Q: What does PET-MAD-S 1.6 (machine-learned potential) give for the TiW2CN2(11-20) surface in P-6m2 (7.2 Å thick layer)?
A: The surface formation energy is 3.37 J m⁻².

Q: What does r²SCAN give for the Hf2ZrCN(11-20) surface in R3m (4.9 Å thick layer)?
A: The surface formation energy is 2.77 J m⁻².

Task: estimate the r²SCAN result for the (100) surface of Ba2Ni5Ge4 in C2/m (5.4 Å film) (remark: doubtful: it includes the strain energy of another functional's geometry).
Answer: surface formation energy 1.09 J m⁻²

Q: What does GGA-PBE give for the GaAlO3(010) surface in Cc (8.4 Å thick layer) (remark: doubtful: it includes the strain energy of another functional's geometry)?
A: The surface formation energy is 1.09 J m⁻².